Relaxed structures from a DFT study of these cases:
- (cyclopentadienyl)trimethoxohafnium adsorbed on a full inhibitor layer of aniline (bound by aniline → C6H6N* + ½ H2; 5.4 per nm²) on bare Cu(111)
- the reaction HfCp(OMe)3 → Hf(C5H5)(OMe)2* + OMe* (HfCp(OMe)3 = (cyclopentadienyl)trimethoxohafnium) at a full inhibitor layer of aniline (bound by aniline → C6H6N* + ½ H2; 5.4 per nm²) on bare Cu(111)
- the reaction [C6H6N]* + HfCp(OMe)3 → OMe* + [C6H6N]Hf(C5H5)(OMe)2 (HfCp(OMe)3 = (cyclopentadienyl)trimethoxohafnium) at a full inhibitor layer of aniline (bound by aniline → C6H6N* + ½ H2; 5.4 per nm²) on bare Cu(111)
- (cyclopentadienyl)trimethoxohafnium adsorbed on a full inhibitor layer of aniline (bound by aniline → C6H6N* + ½ H2; 5.4 per nm²), less one molecule per cell, on bare Cu(111)
- the reaction HfCp(OMe)3 → Hf(OMe)3* + C5H5* (HfCp(OMe)3 = (cyclopentadienyl)trimethoxohafnium) at a full inhibitor layer of aniline (bound by aniline → C6H6N* + ½ H2; 5.4 per nm²), less one molecule per cell, on bare Cu(111)
- the reaction [C6H5N]H* + HfCp(OMe)3 → [C6H5N]Hf(C5H5)(OMe)2* + MeOH (HfCp(OMe)3 = (cyclopentadienyl)trimethoxohafnium) at a full inhibitor layer of aniline (bound by aniline → C6H6N* + ½ H2; 5.4 per nm²), less one molecule per cell, on bare Cu(111)
- the reaction HfCp(OMe)3 → Hf(C5H5)(OMe)2* + OMe* (HfCp(OMe)3 = (cyclopentadienyl)trimethoxohafnium) at a full inhibitor layer of aniline (bound by aniline → C6H6N* + ½ H2; 5.4 per nm²), less one molecule per cell, on bare Cu(111)

They can include metastable forms and reference structures, such as a clean host or a free molecule. Learned potentials proposed many of the starting structures, and made any amorphous part.

A slab (C43Cu108H45N7O), relaxed in r2SCAN+rVV10 with the first 54 atoms held:
204
Lattice="13.0813 0 0 -6.5407 11.3288 0 0 0 32.5" pbc="T T F"
Cu 2.907 0 6
Cu 7.267 0 6
Cu 11.628 0 6
Cu 0.727 1.259 6
Cu 5.087 1.259 6
Cu 9.448 1.259 6
Cu -1.454 2.518 6
Cu 2.907 2.518 6
Cu 7.267 2.518 6
Cu 0.727 3.776 6
Cu 5.087 3.776 6
Cu 9.448 3.776 6
Cu -1.454 5.035 6
Cu 2.907 5.035 6
Cu 7.267 5.035 6
Cu -3.634 6.294 6
Cu 0.727 6.294 6
Cu 5.087 6.294 6
Cu -1.454 7.553 6
Cu 2.907 7.553 6
Cu 7.267 7.553 6
Cu -3.634 8.811 6
Cu 0.727 8.811 6
Cu 5.087 8.811 6
Cu -5.814 10.07 6
Cu -1.453 10.07 6
Cu 2.907 10.07 6
Cu 1.454 0 8.056
Cu 5.814 0 8.056
Cu 10.174 0 8.056
Cu -0.727 1.259 8.056
Cu 3.634 1.259 8.056
Cu 7.994 1.259 8.056
Cu 1.454 2.518 8.056
Cu 5.814 2.518 8.056
Cu 10.174 2.518 8.056
Cu -0.727 3.776 8.056
Cu 3.634 3.776 8.056
Cu 7.994 3.776 8.056
Cu -2.907 5.035 8.056
Cu 1.454 5.035 8.056
Cu 5.814 5.035 8.056
Cu -0.727 6.294 8.056
Cu 3.634 6.294 8.056
Cu 7.994 6.294 8.056
Cu -2.907 7.553 8.056
Cu 1.454 7.553 8.056
Cu 5.814 7.553 8.056
Cu -5.087 8.811 8.056
Cu -0.727 8.811 8.056
Cu 3.634 8.811 8.056
Cu -2.907 10.07 8.056
Cu 1.454 10.07 8.056
Cu 5.814 10.07 8.056
Cu 8.703 0.035 10.116
Cu 6.53 1.236 10.079
Cu 10.885 1.251 10.107
Cu -0.029 2.483 10.118
Cu 4.345 2.505 10.111
Cu 8.721 2.505 10.083
Cu -2.159 3.76 10.126
Cu 2.179 3.752 10.129
Cu 6.487 3.769 10.114
Cu -0.017 5.035 10.139
Cu 4.312 5.004 10.145
Cu 8.724 5.05 10.082
Cu -2.178 6.272 10.101
Cu 2.179 6.304 10.125
Cu 6.531 6.282 10.064
Cu -4.335 7.527 10.105
Cu 0.015 7.535 10.105
Cu 4.352 7.541 10.091
Cu -2.176 8.827 10.074
Cu 2.158 8.795 10.095
Cu 6.513 8.79 10.111
Cu 4.361 10.041 10.074
Cu -4.349 10.075 10.089
Cu -0.021 10.063 10.076
Cu -6.532 11.315 10.065
Cu -2.191 11.294 10.138
Cu 2.224 1.238 10.177
Cu 5.105 1.23 12.049
Cu 9.375 3.79 12.021
Cu -1.457 7.609 12.009
Cu 2.91 10.135 12.014
Cu 5.129 11.272 12.045
Cu 0.746 1.207 12.106
Cu 7.261 2.501 12.078
Cu 0.679 3.699 12.079
Cu 7.258 5.017 12.09
Cu 5.128 6.25 12.055
Cu 7.287 7.509 12.084
Cu -3.636 8.788 12.058
Cu 0.698 8.826 12.133
Cu 7.271 10.027 12.077
Cu 7.24 0.012 12.159
Cu -1.5 4.987 12.242
Cu 2.799 5.101 12.179
Cu 0.669 6.322 12.211
Cu 2.981 7.653 12.158
Cu 9.453 1.247 12.273
Cu 2.923 2.448 12.274
Cu 11.615 2.468 12.255
Cu 5.079 3.747 12.272
Cu -3.614 6.308 12.255
Cu 5.146 8.789 12.253
Cu -3.631 11.228 12.293
H -1.119 10.037 13.393
N -0.098 10.084 13.429
N -2.427 5.912 13.834
N 1.774 5.879 13.801
N 3.958 8.357 13.832
N 10.471 2.021 13.857
N 3.964 3.234 13.861
H 4.885 5.807 13.941
H 12.327 0.044 14.004
H -1.667 6.559 14.05
H 0.592 3.446 14.138
H 3.303 3.966 14.12
H 2.256 6.734 14.076
H -4.341 8.454 14.051
N -3.161 10.864 14.117
H 9.921 2.817 14.18
H 3.533 9.216 14.175
H 6.127 1.636 14.273
H 8.328 4.609 14.31
H 3.873 0.352 14.475
H 2.113 11.081 14.526
C 0.335 9.889 14.749
C 4.939 6.369 14.879
C 11.924 0.38 14.965
C 10.961 1.392 15.012
C 1.324 5.298 14.999
C 4.458 7.676 14.954
C -4.336 8.934 15.034
C 4.428 2.703 15.079
C 0.73 4.034 15.052
C -2.943 5.508 15.074
C 5.573 1.903 15.176
C 8.916 4.834 15.202
C -3.711 10.201 15.177
C 1.539 10.444 15.199
H -1.381 8.72 15.312
C -0.441 9.149 15.652
H 5.775 4.695 15.883
H 7.663 7.323 15.917
C 5.417 5.706 15.995
H 6.658 10.379 16.033
C 8.153 8.276 16.085
C 5.911 11.156 16.121
H 2.901 3.685 16.231
C -2.235 5.813 16.248
C 1.517 5.985 16.209
H -1.271 6.308 16.172
H 1.974 6.969 16.193
C 4.466 8.287 16.215
C 10.519 1.803 16.279
H -0.034 2.461 16.274
C 3.771 3.048 16.273
C 0.373 3.461 16.263
H 4.121 9.303 16.303
C 6.049 1.492 16.417
H 9.777 2.585 16.351
H 6.945 0.89 16.464
H 7.504 3.926 16.53
C 8.429 4.484 16.456
C 1.933 10.284 16.521
C -3.652 10.731 16.481
H 3.368 0.361 16.639
H 2.832 10.778 16.865
C -0.029 8.973 16.963
C 5.399 6.314 17.244
C 4.911 7.612 17.341
C 12.023 0.261 17.372
C 11.048 1.252 17.437
C 1.137 5.42 17.417
C -4.928 8.838 17.385
C 1.16 9.546 17.407
C 4.251 2.637 17.505
C 0.568 4.151 17.454
C -2.735 5.479 17.497
C 5.4 1.856 17.59
C 9.128 4.813 17.61
H -0.636 8.386 17.65
C -4.249 10.077 17.563
H 5.754 5.781 18.118
H 7.472 8.451 18.137
Cu -3.193 8.386 18.233
H 1.286 5.982 18.332
H 4.881 8.117 18.301
H 5.904 11.161 18.273
H 10.694 1.613 18.396
H 3.722 2.942 18.401
H 0.275 3.702 18.395
H -2.165 5.749 18.379
H 1.474 9.419 18.436
H 5.784 1.53 18.549
H -4.325 10.612 18.506
H 8.736 4.543 18.583
O -1.843 7.777 19.263
H -0.859 9.531 19.828
C -1.284 8.603 20.247
H -0.467 8.073 20.756
H -2.009 8.902 21.019

A molecule (C13H17HfNO2), relaxed in r2SCAN+rVV10:
34
C13H17HfNO2
N 0.736 -0.991 0.085
C 0.357 -1.693 -1.048
C 0.96 -2.916 -1.385
C 0.578 -3.614 -2.52
C -0.415 -3.119 -3.358
C -1.02 -1.909 -3.035
C -0.646 -1.203 -1.902
H 1.464 -1.484 0.582
H 1.737 -3.314 -0.74
H 1.063 -4.556 -2.752
H -0.712 -3.665 -4.244
H -1.796 -1.505 -3.675
H -1.134 -0.261 -1.673
Hf 0.006 0.827 0.785
C 2.142 0.876 2.144
C 1.713 2.213 1.999
C 0.481 2.354 2.683
C 0.161 1.105 3.27
C 1.181 0.19 2.931
H 3.037 0.449 1.719
H 2.218 2.985 1.437
H -0.112 3.255 2.743
H -0.725 0.885 3.847
H 1.216 -0.851 3.214
C -3.169 0.253 1.375
O -1.88 0.55 0.941
H -3.415 -0.79 1.154
H -3.267 0.409 2.455
H -3.899 0.894 0.869
C 0.645 2.957 -1.61
O 0.163 2.009 -0.712
H 1.33 3.656 -1.116
H -0.182 3.533 -2.038
H 1.183 2.469 -2.428

A slab (C50Cu108H56HfN7O3), relaxed in r2SCAN+rVV10 with the first 54 atoms held:
225
Lattice="13.0813 0 0 -6.5407 11.3288 0 0 0 32.5" pbc="T T F"
Cu 2.907 0 6
Cu 7.267 0 6
Cu 11.628 0 6
Cu 0.727 1.259 6
Cu 5.087 1.259 6
Cu 9.448 1.259 6
Cu -1.454 2.518 6
Cu 2.907 2.518 6
Cu 7.267 2.518 6
Cu 0.727 3.776 6
Cu 5.087 3.776 6
Cu 9.448 3.776 6
Cu -1.454 5.035 6
Cu 2.907 5.035 6
Cu 7.267 5.035 6
Cu -3.634 6.294 6
Cu 0.727 6.294 6
Cu 5.087 6.294 6
Cu -1.454 7.553 6
Cu 2.907 7.553 6
Cu 7.267 7.553 6
Cu -3.634 8.811 6
Cu 0.727 8.811 6
Cu 5.087 8.811 6
Cu -5.814 10.07 6
Cu -1.453 10.07 6
Cu 2.907 10.07 6
Cu 1.454 0 8.056
Cu 5.814 0 8.056
Cu 10.174 0 8.056
Cu -0.727 1.259 8.056
Cu 3.634 1.259 8.056
Cu 7.994 1.259 8.056
Cu 1.454 2.518 8.056
Cu 5.814 2.518 8.056
Cu 10.174 2.518 8.056
Cu -0.727 3.776 8.056
Cu 3.634 3.776 8.056
Cu 7.994 3.776 8.056
Cu -2.907 5.035 8.056
Cu 1.454 5.035 8.056
Cu 5.814 5.035 8.056
Cu -0.727 6.294 8.056
Cu 3.634 6.294 8.056
Cu 7.994 6.294 8.056
Cu -2.907 7.553 8.056
Cu 1.454 7.553 8.056
Cu 5.814 7.553 8.056
Cu -5.087 8.811 8.056
Cu -0.727 8.811 8.056
Cu 3.634 8.811 8.056
Cu -2.907 10.07 8.056
Cu 1.454 10.07 8.056
Cu 5.814 10.07 8.056
Cu 6.537 1.205 10.1
Cu 10.893 1.228 10.067
Cu 2.173 1.277 10.122
Cu -0.004 2.482 10.102
Cu 4.351 2.497 10.086
Cu 8.713 2.518 10.063
Cu 2.174 3.775 10.106
Cu 6.49 3.752 10.091
Cu 10.904 3.762 10.07
Cu 4.316 5.002 10.129
Cu 8.734 5.041 10.089
Cu 0.011 5.058 10.085
Cu -2.208 6.296 10.106
Cu 2.188 6.313 10.133
Cu 6.551 6.286 10.085
Cu 4.355 7.538 10.09
Cu -2.182 8.801 10.083
Cu 2.172 8.796 10.111
Cu 4.386 10.026 10.089
Cu -4.361 10.058 10.117
Cu -6.523 11.317 10.1
Cu -2.225 11.306 10.13
Cu 2.15 11.322 10.071
Cu -4.358 7.566 10.156
Cu 0.031 7.558 10.163
Cu 6.527 8.745 10.173
Cu -0.025 10.049 10.157
Cu 7.256 4.947 12.032
Cu 5.105 6.23 12.044
Cu 2.941 10.138 12.008
Cu 5.102 1.213 12.074
Cu 9.452 1.276 12.078
Cu 7.28 2.473 12.053
Cu 11.594 2.489 12.096
Cu 0.671 3.737 12.055
Cu 9.464 3.744 12.099
Cu -1.477 5.012 12.062
Cu -1.422 7.518 12.083
Cu 7.228 9.998 12.087
Cu 5.084 11.32 12.086
Cu 2.789 0.089 12.176
Cu 0.661 1.267 12.247
Cu 2.95 2.576 12.152
Cu 5.107 3.743 12.232
Cu 2.797 5.097 12.18
Cu -3.597 6.281 12.23
Cu 0.701 6.324 12.25
Cu 2.987 7.604 12.176
Cu -3.587 8.83 12.181
Cu -1.494 10.053 12.171
Cu 7.273 0.007 12.26
Cu 7.297 7.418 12.285
Cu 0.794 8.841 12.266
Cu 5.133 8.764 12.288
N 3.979 3.271 13.802
H 8.147 4.137 13.792
N -2.607 9.633 13.801
N 1.774 0.75 13.853
H -0.519 4.167 13.892
N 1.666 5.763 13.891
N 8.481 6.828 13.893
N 3.991 8.204 13.853
N 0.778 10.185 13.884
H 5.413 5.863 14.046
H -5.417 9.476 14.006
H -3.071 10.514 14.026
H 9.621 0.276 14.079
H 3.372 4.035 14.103
H 2.182 1.61 14.211
H 6.315 1.959 14.237
H 2.293 6.48 14.249
H 3.534 9.053 14.182
H -0.149 9.914 14.211
H -1.424 7.229 14.293
H -4.313 7.728 14.27
C 8.419 4.537 14.779
C 1.17 0.091 14.936
C -0.066 4.325 14.877
C -5.686 10.059 14.892
C 4.409 2.632 14.984
C 1.057 5.153 14.996
C 8.535 5.919 14.96
C 5.061 6.288 14.992
C 4.344 7.489 15.01
C -2.25 9.085 15.043
C 1.541 10.427 15.035
C 2.71 11.201 15.025
C 5.642 1.986 15.095
C -1.638 7.834 15.179
H 8.575 2.573 15.602
H -1.561 3.138 15.832
C 8.635 3.635 15.809
H 6.65 8.337 15.918
C -0.675 3.745 15.978
C 6.853 9.398 15.985
C 0.898 0.776 16.129
H 10.832 0.781 16.142
C 3.613 2.721 16.134
H 2.674 3.256 16.074
H 5.948 4.696 16.114
H -2.98 10.801 16.129
C 9.925 0.189 16.198
H 1.106 1.834 16.187
C 5.383 5.619 16.166
C -2.525 9.819 16.212
C 6.066 1.479 16.316
C 1.548 5.376 16.294
C 8.782 6.367 16.268
C 3.978 8.001 16.263
H 3.445 8.937 16.308
H 0.21 9.333 16.323
C 1.098 9.948 16.282
H 7.048 1.036 16.392
H 2.416 6.01 16.429
C -1.337 7.326 16.434
H -0.9 6.342 16.513
H -4.221 7.433 16.458
C 8.939 4.094 17.084
C 0.358 0.119 17.223
C 6.603 10.09 17.164
C 4.03 2.196 17.347
C -0.17 3.966 17.255
C 8.988 5.468 17.303
C 5.266 1.57 17.448
C 0.946 4.788 17.398
C 5.001 6.138 17.399
C 4.302 7.34 17.436
C 2.899 11.085 17.428
C -2.213 9.308 17.462
C 1.755 10.289 17.454
C -1.618 8.056 17.584
H 9.143 3.403 17.894
H 6.172 9.576 18.014
H 0.162 0.682 18.13
H -0.651 3.521 18.118
H 3.388 2.296 18.216
H 9.96 0.015 18.343
H 5.247 5.611 18.311
H 9.217 5.847 18.292
H -2.434 9.902 18.342
H 5.616 1.179 18.396
H 1.355 4.984 18.384
H 3.999 7.772 18.384
H 1.364 9.921 18.397
H -1.381 7.65 18.56
H 6.683 3.933 18.745
H 7.028 7.377 18.844
H -4.527 8.221 19.152
H -1.636 5.389 19.324
C 7.698 7.736 19.634
C 6.707 3.707 19.801
H 8.219 2.08 19.899
H 7.17 8.489 20.23
C -1.797 5.017 20.342
C 7.51 2.715 20.409
O 10.059 4.334 20.425
O 8.125 6.685 20.447
H -0.973 4.339 20.591
H 5.257 5.156 20.685
C 5.953 4.341 20.821
H -1.747 5.872 21.031
Hf 8.369 4.944 21.21
C 7.269 2.744 21.801
C 6.301 3.748 22.055
H 7.75 2.125 22.544
H 5.917 4.028 23.025
O 8.813 5.326 23.045
C 8.769 5.093 24.417
H 7.957 4.402 24.679
H 9.712 4.658 24.765
H 8.605 6.031 24.959

A slab (C50Cu108H56HfN7O3), relaxed in r2SCAN+rVV10 with the first 54 atoms held:
225
Lattice="13.0813 0 0 -6.5407 11.3288 0 0 0 32.5" pbc="T T F"
Cu 2.907 0 6
Cu 7.267 0 6
Cu 11.628 0 6
Cu 0.727 1.259 6
Cu 5.087 1.259 6
Cu 9.448 1.259 6
Cu -1.454 2.518 6
Cu 2.907 2.518 6
Cu 7.267 2.518 6
Cu 0.727 3.776 6
Cu 5.087 3.776 6
Cu 9.448 3.776 6
Cu -1.454 5.035 6
Cu 2.907 5.035 6
Cu 7.267 5.035 6
Cu -3.634 6.294 6
Cu 0.727 6.294 6
Cu 5.087 6.294 6
Cu -1.454 7.553 6
Cu 2.907 7.553 6
Cu 7.267 7.553 6
Cu -3.634 8.811 6
Cu 0.727 8.811 6
Cu 5.087 8.811 6
Cu -5.814 10.07 6
Cu -1.453 10.07 6
Cu 2.907 10.07 6
Cu 1.454 0 8.056
Cu 5.814 0 8.056
Cu 10.174 0 8.056
Cu -0.727 1.259 8.056
Cu 3.634 1.259 8.056
Cu 7.994 1.259 8.056
Cu 1.454 2.518 8.056
Cu 5.814 2.518 8.056
Cu 10.174 2.518 8.056
Cu -0.727 3.776 8.056
Cu 3.634 3.776 8.056
Cu 7.994 3.776 8.056
Cu -2.907 5.035 8.056
Cu 1.454 5.035 8.056
Cu 5.814 5.035 8.056
Cu -0.727 6.294 8.056
Cu 3.634 6.294 8.056
Cu 7.994 6.294 8.056
Cu -2.907 7.553 8.056
Cu 1.454 7.553 8.056
Cu 5.814 7.553 8.056
Cu -5.087 8.811 8.056
Cu -0.727 8.811 8.056
Cu 3.634 8.811 8.056
Cu -2.907 10.07 8.056
Cu 1.454 10.07 8.056
Cu 5.814 10.07 8.056
Cu 6.536 1.205 10.092
Cu 10.891 1.229 10.074
Cu 2.172 1.276 10.13
Cu -0.005 2.473 10.11
Cu 4.343 2.495 10.08
Cu 8.713 2.513 10.068
Cu 6.487 3.741 10.088
Cu 10.903 3.75 10.073
Cu 2.17 3.776 10.111
Cu 4.316 4.996 10.128
Cu 8.732 5.025 10.09
Cu 0.001 5.052 10.093
Cu -2.217 6.276 10.105
Cu 2.185 6.313 10.127
Cu 6.55 6.274 10.08
Cu 0.026 7.549 10.146
Cu 4.36 7.536 10.08
Cu -2.187 8.786 10.077
Cu 2.174 8.797 10.095
Cu -0.032 10.044 10.14
Cu 4.385 10.031 10.079
Cu -4.356 10.052 10.11
Cu -6.526 11.316 10.096
Cu -2.227 11.296 10.122
Cu 2.146 11.325 10.07
Cu -4.359 7.551 10.153
Cu 6.532 8.742 10.158
Cu 5.098 1.209 12.048
Cu 7.262 4.93 12.023
Cu 5.106 6.232 12.038
Cu 2.93 10.156 12.001
Cu 11.621 0.001 12.09
Cu 9.451 1.266 12.096
Cu 7.285 2.452 12.061
Cu 11.598 2.488 12.121
Cu 0.665 3.738 12.064
Cu 9.46 3.728 12.112
Cu -1.488 4.987 12.088
Cu -1.436 7.487 12.058
Cu 7.245 10.012 12.064
Cu 2.813 0.079 12.181
Cu 2.952 2.6 12.161
Cu 5.106 3.728 12.228
Cu 2.81 5.128 12.181
Cu 0.689 6.291 12.249
Cu 9.445 6.251 12.244
Cu 3.011 7.635 12.153
Cu -3.606 8.807 12.18
Cu 0.793 8.811 12.213
Cu 5.139 8.798 12.246
Cu -1.522 10.023 12.157
Cu 0.712 11.317 12.243
Cu 0.668 1.246 12.266
Cu 7.27 7.433 12.271
N 1.826 0.768 13.844
N 3.954 3.314 13.823
H 7.132 4.36 13.821
N 3.954 8.414 13.819
N -2.596 9.484 13.818
N 0.69 10.129 13.829
N 1.815 5.89 13.855
N 8.336 6.833 13.878
H 2.266 1.636 14.144
H 0.292 3.66 14.148
H 3.474 4.172 14.093
H 2.322 6.732 14.121
H -1.5 6.989 14.059
H 3.475 9.279 14.07
H 7.331 9.592 14.065
H -0.217 9.741 14.088
H -3.03 10.355 14.119
H 5.361 0.997 14.163
H 5.225 6.032 14.25
H -4.369 7.686 14.287
H 8.977 0.786 14.376
C 7.732 4.599 14.711
C 8.255 5.884 14.901
C 1.447 0.096 15.016
C 4.339 2.7 15.027
C 1.376 5.304 15.048
C -1.667 7.526 15
C 4.384 7.864 15.039
C -2.243 8.802 14.996
C -5.609 10.126 15.011
C 1.349 10.379 15.046
C 5.054 1.501 15.084
C 0.604 4.138 15.082
C 5.011 6.621 15.147
C 8.754 0.138 15.223
H 7.389 2.638 15.494
C 7.807 3.618 15.688
H 0.4 8.726 16.044
H -0.983 5.866 16.149
H 6.821 8.441 16.149
H 3.751 9.585 16.143
C 3.984 3.303 16.244
H 3.418 4.225 16.227
C 8.737 6.183 16.184
C -1.362 6.877 16.185
C 4.166 8.591 16.218
C -2.493 9.399 16.243
C 7.176 9.462 16.19
C 1.043 9.589 16.168
H 5.984 0.031 16.325
C 1.64 0.713 16.261
C 5.422 0.952 16.304
H 2.065 1.707 16.297
H -0.418 2.688 16.272
C 0.189 3.586 16.285
C 1.717 5.898 16.277
H 2.305 6.81 16.281
H -2.962 10.374 16.277
H 5.878 5.163 16.446
C 5.38 6.12 16.389
H -4.001 7.188 16.391
C 9.245 0.459 16.484
H 9.893 1.322 16.592
C 8.371 3.912 16.922
C 8.808 5.211 17.169
C 1.305 0.064 17.44
C -1.578 7.496 17.411
C -2.151 8.763 17.427
C 1.511 9.929 17.424
C -5.74 10.099 17.416
C 5.076 1.568 17.501
C 4.351 2.752 17.459
C 0.557 4.168 17.495
C 1.324 5.329 17.477
C 4.497 8.074 17.457
C 5.107 6.829 17.554
C 2.339 11.037 17.596
H 8.433 3.15 17.689
H 9.227 5.47 18.136
H 10.938 3.204 18.34
H -1.34 6.979 18.333
H 4.302 8.667 18.344
H 1.234 9.314 18.274
H 7.084 9.586 18.333
H 1.461 0.577 18.384
H 5.37 1.126 18.446
H 4.063 3.257 18.376
H 0.245 3.729 18.434
H 1.614 5.808 18.406
H -2.354 9.264 18.367
H 5.387 6.421 18.518
H 2.711 11.295 18.58
H 8.203 7.519 18.718
H 6.46 4.338 18.91
H 10.057 1.925 19.199
C 10.687 2.814 19.334
H 7.534 2.057 19.796
H 11.614 2.497 19.826
C 8.172 7.621 19.809
C 6.56 4.052 19.947
O 10.037 3.781 20.09
H 7.126 7.788 20.102
H -4.336 8.514 20.083
C 7.13 2.845 20.416
O 8.698 6.495 20.434
Hf 8.685 4.692 21.116
C 6.171 4.816 21.076
H 5.719 5.797 21.054
C 7.108 2.868 21.83
C 6.509 4.086 22.237
H 7.489 2.099 22.486
O 9.434 4.834 22.887
H 6.36 4.41 23.256
C 9.458 4.668 24.267
H 8.572 4.125 24.622
H 10.345 4.104 24.572
H 9.484 5.641 24.771

A slab (C42Cu108H42N7), relaxed in r2SCAN+rVV10 with the first 54 atoms held:
199
Lattice="13.0813 0 0 -6.5407 11.3288 0 0 0 27.5" pbc="T T F"
Cu 2.907 0 6
Cu 7.267 0 6
Cu 11.628 0 6
Cu 0.727 1.259 6
Cu 5.087 1.259 6
Cu 9.448 1.259 6
Cu -1.454 2.518 6
Cu 2.907 2.518 6
Cu 7.267 2.518 6
Cu 0.727 3.776 6
Cu 5.087 3.776 6
Cu 9.448 3.776 6
Cu -1.454 5.035 6
Cu 2.907 5.035 6
Cu 7.267 5.035 6
Cu -3.634 6.294 6
Cu 0.727 6.294 6
Cu 5.087 6.294 6
Cu -1.454 7.553 6
Cu 2.907 7.553 6
Cu 7.267 7.553 6
Cu -3.634 8.811 6
Cu 0.727 8.811 6
Cu 5.087 8.811 6
Cu -5.814 10.07 6
Cu -1.453 10.07 6
Cu 2.907 10.07 6
Cu 1.454 0 8.055
Cu 5.814 0 8.055
Cu 10.174 0 8.055
Cu -0.727 1.259 8.055
Cu 3.634 1.259 8.055
Cu 7.994 1.259 8.055
Cu 1.454 2.518 8.055
Cu 5.814 2.518 8.055
Cu 10.174 2.518 8.055
Cu -0.727 3.776 8.055
Cu 3.634 3.776 8.055
Cu 7.994 3.776 8.055
Cu -2.907 5.035 8.055
Cu 1.454 5.035 8.055
Cu 5.814 5.035 8.055
Cu -0.727 6.294 8.055
Cu 3.634 6.294 8.055
Cu 7.994 6.294 8.055
Cu -2.907 7.553 8.055
Cu 1.454 7.553 8.055
Cu 5.814 7.553 8.055
Cu -5.087 8.811 8.055
Cu -0.727 8.811 8.055
Cu 3.634 8.811 8.055
Cu -2.907 10.07 8.055
Cu 1.454 10.07 8.055
Cu 5.814 10.07 8.055
Cu 8.687 0 10.07
Cu 6.536 1.211 10.098
Cu 10.893 1.235 10.073
Cu 2.176 1.281 10.136
Cu 0 2.477 10.11
Cu 4.347 2.501 10.085
Cu 8.713 2.517 10.066
Cu 6.489 3.748 10.093
Cu 2.177 3.781 10.111
Cu 10.907 3.756 10.072
Cu 4.321 5.004 10.137
Cu 8.733 5.032 10.092
Cu 0.005 5.058 10.093
Cu -2.215 6.284 10.108
Cu 2.188 6.318 10.132
Cu 6.552 6.282 10.087
Cu 4.363 7.539 10.085
Cu -2.185 8.792 10.079
Cu 2.176 8.802 10.095
Cu -0.031 10.049 10.144
Cu 4.387 10.035 10.077
Cu -4.353 10.057 10.112
Cu -6.522 11.32 10.097
Cu -2.223 11.303 10.128
Cu -4.357 7.555 10.161
Cu 0.03 7.554 10.151
Cu 6.535 8.747 10.164
Cu 7.262 4.936 12.031
Cu 2.933 10.16 11.996
Cu 11.627 0.004 12.086
Cu 5.101 1.217 12.061
Cu 9.454 1.271 12.093
Cu 7.288 2.462 12.065
Cu 11.602 2.491 12.119
Cu 0.672 3.741 12.058
Cu 9.466 3.731 12.103
Cu -1.479 4.99 12.087
Cu 5.114 6.236 12.055
Cu -1.429 7.494 12.062
Cu 7.251 10.013 12.068
Cu 2.817 0.084 12.188
Cu 2.955 2.599 12.165
Cu 5.112 3.734 12.244
Cu 2.818 5.13 12.185
Cu 3.009 7.636 12.153
Cu -3.602 8.81 12.181
Cu 0.796 8.818 12.217
Cu 5.144 8.8 12.244
Cu -1.516 10.031 12.164
Cu 0.711 11.321 12.242
Cu 0.669 1.247 12.271
Cu 9.453 6.246 12.251
Cu 0.696 6.296 12.254
Cu 7.282 7.43 12.291
N 3.944 3.309 13.828
H 7.351 4.277 13.848
N 3.942 8.425 13.805
N -2.597 9.487 13.818
N 0.693 10.136 13.833
N 1.818 0.774 13.856
N 1.82 5.88 13.862
N 8.377 6.815 13.894
H -1.552 6.971 14.044
H 7.276 9.617 14.047
H 0.317 3.632 14.099
H 3.46 4.165 14.098
H 2.324 6.719 14.142
H 3.468 9.293 14.056
H -0.207 9.742 14.107
H -3.028 10.358 14.124
H 5.364 0.998 14.167
H 2.256 1.642 14.16
H 5.191 6.031 14.241
H 8.964 0.82 14.31
H -4.344 7.683 14.285
C 7.808 4.596 14.794
C 1.455 0.085 15.023
C 4.338 2.7 15.031
C 0.606 4.103 15.044
C 1.367 5.277 15.041
C 8.275 5.904 14.955
C -1.682 7.517 14.986
C 4.366 7.873 15.027
C -2.232 8.803 14.991
C -5.623 10.124 15.001
C 1.366 10.415 15.036
C 5.064 1.509 15.088
C 4.981 6.624 15.136
C 8.764 0.184 15.174
H 7.431 2.675 15.655
C 7.809 3.674 15.83
H -1.007 5.845 16.122
H 6.81 8.421 16.109
H 0.445 8.78 16.091
H 3.759 9.607 16.126
H -0.424 2.621 16.186
C 3.995 3.309 16.248
C 0.169 3.528 16.228
H 3.421 4.225 16.233
C 8.674 6.275 16.249
C -1.364 6.864 16.165
C 4.158 8.607 16.203
C -2.449 9.407 16.24
C 7.186 9.433 16.169
C 1.085 9.651 16.182
H 6.014 0.051 16.327
C 1.681 0.67 16.279
C 5.447 0.969 16.307
H 2.113 1.661 16.331
C 1.683 5.851 16.286
H 2.269 6.763 16.318
H -2.903 10.388 16.28
C 9.276 0.54 16.416
H 5.834 5.164 16.441
C 5.345 6.124 16.38
H -4.076 7.29 16.429
H 9.912 1.416 16.491
C 8.255 4.048 17.093
C 8.669 5.362 17.293
C -1.539 7.493 17.393
C 4.487 8.09 17.444
C -2.089 8.769 17.418
C -5.677 10.028 17.407
C 1.573 10.028 17.423
C 5.117 1.593 17.505
C 4.383 2.771 17.463
C 0.502 4.096 17.454
C 1.263 5.261 17.469
C 5.082 6.838 17.544
C -5.161 11.318 17.45
C 2.396 11.144 17.554
H 8.249 3.331 17.905
H 9.003 5.686 18.272
H -1.278 6.976 18.308
H 4.303 8.691 18.328
H 1.311 9.434 18.291
H 7.179 9.484 18.316
H 1.573 0.474 18.401
H 5.435 1.16 18.446
H 4.11 3.289 18.376
H 0.165 3.64 18.377
H 1.533 5.728 18.41
H -2.261 9.278 18.36
H 9.322 0.109 18.523
H 5.365 6.427 18.506
